According to r2SCAN+rVV10, the reaction Si-N + HBr → Si-Br + H-N of one molecule with one Si-N bond in amorphous Si44N62H26 (a model of SiN:H at 20 at.% H concentration) (product structure, from one representative bond of length 1.74 Å between the attacked Si (bound to 4 N) and the departing N (bound to 3 Si, at 116° and 126° to the bond)) (remark: the glass is a bond-switching model; the molecule splits at another bond first) has an interatomic distance from the attacked Si center to the leaving-group N of 2.90 Å, a distance from the molecule-derived Br to the attacked Si site of 2.29 Å, a separation between the incoming molecule's Br and the transferred H of 4.76 Å and an internuclear distance r from the migrating H to the leaving-group N of 1.02 Å. According to ωB97M-V//r2SCAN+rVV10, the reaction [C2H5O]* + Hf(NMe2)4 → NMe2* + [C2H5O]Hf(NMe2)3 (Hf(NMe2)4 = tetrakis(dimethylamido)hafnium) at a full inhibitor layer of ethanol (bound by EtOH + OH* → C2H5O* + H2O; 5.4 per nm²), less one molecule per cell, on OH-terminated amorphous Al2O3 (7.2 OH nm⁻²) (surface cell area 1.11 nm²) (remark: not checked against measurements; one patch of a glass that a learned potential made; the separated products may be too high; the slab has a lower form) has a reaction energy including product desorption, relative to the separated reactants of -0.05 eV. According to HSE06, a C dangling bond (backed by three Si, a C adatom on the hollow site) near the interface of SiO2 on the polar faces of 4H-SiC (model 4) (0.4 Å into a-SiO2 from interface 1, SiO2/4H-SiC(0001) (Si face)) (remark: one site in one model) has a total spin moment in charge state 0 of 1 μB, a d(C–Si), shortest bond of the C atom, q = 0 of 1.964 Å, an intrinsic atomic orbital (IAO) partial charge of C in charge state 0 of -0.68 e and a Hirshfeld spin population of the most spin-polarized atom, C, charge state 0 of 0.70 μB. At the HSE06 ΔSCF on r2SCAN geometries level, an O atom (neighbours Zn at 1.94 Å (which has 4 O), Zn at 1.95 Å (4 O), Zn at 2.04 Å (4 O), In at 2.23 Å (3 O); 3.5 Å from the defect) at an O vacancy holding one H (charge -1; as H on metal; the missing O was bonded to 1 In, 1 Ga and 1 Zn; nearest metals In at 1.7 Å, Zn at 1.8 Å, Ga at 2.3 Å, In at 3.7 Å and In at 4.2 Å) in low-density amorphous InGaZnO4 (4.75 g/cm³) (remark: not checked against measurements; a learned potential made the glass; metals trap two of the electrons, and in HSE06 such forms are almost never as stable as charge +1; without the cell's charged background, about 0.2 eV higher per unit of positive charge) shows an O 1s core-level binding energy shift relative to the O average in the defect-free film of -0.34 eV. At the PBE0-D3(BJ)//ωB97X-D3(BJ) level, the gas-phase dissociative electron attachment e⁻ + WOF4(AsH3) → WOF3(AsH3)⁻ + F (remark: not checked against measurements; a ground state's spin is unsure) shows a thermochemical reaction threshold ΔE(0 K) of 3.72 eV. According to PBE0-D3(BJ)/SMD//B3LYP-D4, the aqueous cleavage of the Si-O bond of Si(OH)F2-OSiH3 (a cluster model of SiO2) by water (helped by NH4⁺) (3 further explicit waters, etchant at 1 mol/L, an alternative to the lowest path found, associative path) (remark: this method missed its lab check) has a free energy of activation ΔG_act (25 °C, max. rise from reactants or any prior minimum) of 52.2 kJ/mol. According to transition-state theory on r2SCAN+rVV10, the reaction [C6H5N]H* + Hf(NMe2)4 → [C6H5N]Hf(NMe2)3* + HNMe2 (Hf(NMe2)4 = tetrakis(dimethylamido)hafnium) at a full inhibitor layer of aniline (bound by aniline + OH* → C6H6N* + H2O; 4.2 per nm²) on OH-terminated amorphous HfO2 (6.7 OH nm⁻²) (1.19 nm² periodic slab, gas held at 10 Pa) (remark: not checked against measurements; a higher saddle may lie on the way; an unconfirmed saddle; one patch of a glass that a learned potential made; with estimated vibrations) has an activation energy of the reaction from the adsorbed state, from the local Arrhenius slope at 250 °C of 1.67 eV, a log10 A (s⁻¹), reaction from the adsorbed state, 250 °C of 9.0, a log10 of the first-order rate constant for reaction of the adsorbed species, in s⁻¹, at 250 °C of -7.1 and a log10 of the reactive sticking probability at 250 °C of -20.4. According to transition-state theory on optB88-vdW//r2SCAN+rVV10, the reaction O-H* + HfCl4 → O-HfCl3* + HCl at a full inhibitor layer of (dimethylamino)trimethylsilane (bound by SiMe3(NMe2) + H* → SiC3H9* + C2H7N; 3.0 per nm²), less one molecule per cell, on hydroxylated monoclinic ZrO2(-111), with 4.5 bridging OH per nm² (1.33 nm² cell, gas at 10 Pa) (remark: not checked against measurements; with estimated vibrations) has an activation energy of the reaction from the adsorbed state, from the local Arrhenius slope at 250 °C of 0.56 eV, a log10 of the first-order rate constant for reaction of the adsorbed species, in s⁻¹, at 250 °C of 7.7, a log10 of the reverse rate constant in s⁻¹ at 250 °C of 7.6, a kB T² d ln k_des/dT for the gaseous product at 250 °C of 0.26 eV, a log10(k_des/s⁻¹) of the gaseous product at 250 °C of 12.7 and a log10 of the reactive sticking probability at 250 °C of 0.0. At the ωB97X-D3(BJ) level, the gas-phase ligand exchange Hf(N(CH3)2)4 + BH3 → HfH(N(CH3)2)3 + BH2N(CH3)2 shows a r(Hf–N) of the reacting bond in the first reactant of 2.05 Å, a Hf–N Mayer bond order in the first reactant (reacting bond) of 1.04, a Hirshfeld charge of Hf in the first reactant of 0.70 e, a B–H interatomic distance for the bond undergoing reaction in the second reactant of 1.20 Å, a Mayer bond index for the B-H bond that reacts in the second reactant of 0.98 and a Hirshfeld charge of the boron atom in the second reactant of 0.18 e. At the PBEsol level, antipolar orthorhombic (Pbca) ZrO2 with Ge on 6.25% of the cation sites, with the dopants filling adjacent cation planes in turn, normal to the polar phase's c axis (variable-cell relaxation to zero stress, Zr30Ge2O64 supercell) (remark: not checked against measurements) shows a relative energy with respect to the ferroelectric Pca2_1 phase of 19.9 meV per formula unit. At the harmonic transition-state theory on optB88-vdW//rev-vdW-DF2 level, the reaction CHC* → CH* + C* on Al/Sc-terminated Al3Sc(111) precovered with 13.8 N per nm² (supercell area of 1.16 nm²) (remark: the same calculation in rev-vdW-DF2 missed its lab check on clean surfaces' barriers; the surface itself rearranges; the layer rearranges into a lower form than its reference; the layer has a lower arrangement that the search missed; the barrier may be too high, as the path starts above the reactants' lowest state; counts from the reactant's rearranged layer; the top may be too high, as its layer is in a higher form than the reactant's; the layer is metastable) shows a decadic logarithm of the forward rate coefficient in s⁻¹ at 200 °C of -18.9, a decadic logarithm of the forward rate coefficient in s⁻¹ at 300 °C of -13.6 and a decadic logarithm of the forward rate coefficient in s⁻¹ at 400 °C of -9.8. At the r2SCAN molecular dynamics level, the recoil ejection of Mo from the surface of initially bare Mo(110), then modified (added H: 4.8 per nm²) (kick along the outward normal to the Mo atom, which has 10 Mo-Mo and 2 Mo-H bonds to the surface and lies 1.10 Å below the highest atom, 0.84 nm² cell at 0 K, one trajectory after a recoil of 8.122 eV) shows a potential energy change ΔV at 139.39 fs along the trajectory of 7.00 eV and a potential energy change ΔV at 181.19 fs along the trajectory of 7.19 eV. According to RPBE//r2SCAN+rVV10, the reaction C2H2(g) → C2H2* (addition to dangling bonds; one C atom bonds to each site) at the two atoms of one dimer (bare Ge and bare Ge) on otherwise Cl-covered Si(001)-2×1 (2.36 nm² cell) (remark: r2SCAN+rVV10 missed its lab check on barriers) has a ΔE‡ (from the adsorbed state) of 0.15 eV, a TS energy vs. separated reactants of 0.06 eV and a reverse barrier of 1.52 eV. According to ωB97M-V//r2SCAN+rVV10, the etch reaction ZrF4(s) + C2H6(g) → ZrF3(C2H5)(g) + HF(g) of solid ZrF4 in C2/c (remark: only r2SCAN+rVV10 has a lab check's verdict) has a ΔE_rxn per atom removed (overall reaction) of 5.03 eV. At the r²SCAN level, a Si atom occupying an O lattice site in rutile SnO2 shows a d_min(Si–O), q = +6 of 1.63 Å, a Δr(Si) from the lattice site, q = +6 of 2.81 Å, a d_min(Si–O), q = +4 of 1.65 Å and a Δr(Si) from the lattice site, q = +4 of 3.03 Å. At the rev-vdW-DF2//r2SCAN+rVV10 level, the etch step (*O)3SiF + CH2F2(g) → (*O)2SiF2 + *OCH2F (CH2F2 breaking the Si-O back bond) on amorphous SiO2 with 4.1 OH per nm² (at the Si that starts bonded to F at 1.58, O at 1.60, O at 1.61 and O at 1.63 Å, whose 1.63 Å bond breaks, 1.45 nm² cell) (remark: r2SCAN+rVV10 missed its lab check on barriers; a lower path may exist; one patch of a glass that a learned potential made; one site of one small amorphous model; the reference surface relaxed to a lower form; the surface is metastable, as it has a lower form) shows a barrier height ΔE‡ above the adsorbed pre-reaction complex of 2.39 eV, an ETS (relative to separated reactants) of 2.03 eV, a reverse barrier of 3.32 eV and an overall barrier height (largest energy of any state relative to any preceding state) of 2.39 eV. At the r²SCAN level, an O atom (bonded to 1 In and 3 Zn; to 1 In and 4 Zn without the defect; 2.88 Å from the defect) at an O vacancy holding one H (charge +1; as H on metal; the missing O was bonded to 2 In, 1 Ga and 1 Zn; nearest metals In at 2.0 Å, In at 2.2 Å, Ga at 2.3 Å, Zn at 2.9 Å and Ga at 3.3 Å) in amorphous In-Ga-Zn oxide (In:Ga:Zn = 3:1:2) (remark: such values missed their lab check; a learned potential made the glass) shows a ¹⁷O C_Q of 1.74 MHz and an EFG asymmetry parameter η of 0.37. According to LAK on r2SCAN geometries, a Ga atom (neighbours O at 1.81, 1.83, 1.85 and 2.00 Å; nearest metal Ga at 2.83 Å; 2.19 Å from the defect) at an O vacancy (charge +2; the missing O was bonded to 2 In and 1 Ga; nearest metals In at 2.1 Å, In at 2.2 Å, Ga at 2.2 Å, In at 3.2 Å and In at 3.9 Å) in a-InGaZnO (In:Ga:Zn = 4:1:1) (remark: such values missed their lab check; a learned potential made the glass) has a NQCC C_Q for Ga-71 of 31.1 MHz and an EFG asymmetry parameter η of 0.50. According to PBE0-D3(BJ)//ωB97X-D3(BJ), the gas-phase ion-pair formation e⁻ + TiCp(NH2)2 → TiCp(NH2)⁺ + NH2⁻ + e⁻ (remark: not checked against measurements) has a thermochemical reaction threshold ΔE(0 K) of 9.21 eV. At the r2SCAN+rVV10 level, an antiparallel bilayer of SnS2 sliding from AbC AcB to AbC BaC stacking (at +2% biaxial strain, sites lettered from the bottom, anions in capitals) (remark: not checked against measurements) shows a strained lattice constant a (fixed at the isolated layer's value at this strain) of 3.728 Å, a change in the electrostatic potential discontinuity, top-side minus bottom-side vacuum of -22.6 mV, a switchable 2D polarization (half the absolute change in out-of-plane dipole moment per unit area) of 0.100 pC/m, an interlayer binding energy of 15.24 meV/Å², a barrier height along the sliding path of 18.70 meV per unit cell and an energy barrier per unit area for interlayer sliding of 1.554 meV/Å². At the r²SCAN level, a Mn atom occupying a Hf lattice site in ordered Hf0.5Zr0.5O2 in No. 7 (total magnetization (μB): 2 for q = +1, 3 for q = 0) (remark: the spin is unsure; may be a broken-symmetry spin state; from an extrapolated curve; such values missed their lab check) shows a lattice relaxation energy in charge state +1, starting from the relaxed structure of charge state 0 of 0.77 eV and a Huang–Rhys factor on the q = +1 potential energy surface, starting from the q = 0 structure of 23. At the PBE0-D3(BJ) level, gaseous SiMe3(NEt2) shows a μ of 0.32 D, an orbital energy of the HOMO of -5.93 eV, a calculated E_LUMO − E_HOMO of 5.69 eV, a zero-point energy (ZPE) of 656.9 kJ/mol, a standard-state entropy at 298 K of 484 J/(mol K) and a harmonic vibrational frequency of the most intense IR band of 852 cm⁻¹. At the transition-state theory with Eckart tunneling on PBE0-D3(BJ)//ωB97X-D3(BJ) level, the gas-phase protolysis Ru(dmpd)2 + HCOOH → Ru(HCOO)(dmpd) + Hdmpd (Hdmpd: 2,4-dimethyl-1,3-pentadiene, dmpd: 2,4-dimethylpentadienyl) (remark: the same calculation in ωB97M-V missed its lab check on rates; part of the path wasn't followed, so the barrier may be higher) shows a log10 k at 100 °C (high-pressure limit, k in cm³ molecule⁻¹ s⁻¹) of -20.3, a log10 k at 200 °C (high-pressure limit, k in cm³ molecule⁻¹ s⁻¹) of -19.1, a log10 k at 300 °C (high-pressure limit, k in cm³ molecule⁻¹ s⁻¹) of -18.4 and a log10 k at 400 °C (high-pressure limit, k in cm³ molecule⁻¹ s⁻¹) of -17.8. At the scalar-relativistic r2SCAN level, an isolated pair of neutral Ca and Ni atoms (lowest electronic state found, relative to the separate atoms) (remark: not checked against measurements) shows an E_int at R = 0.5 Å of 1047.2 eV, an E_int at R = 0.6 Å of 544.9 eV, an E_int at R = 0.7 Å of 294.1 eV, an E_int at R = 0.8 Å of 168.1 eV, an E_int at R = 0.9 Å of 100.5 eV and an E_int at R = 1 Å of 61.07 eV.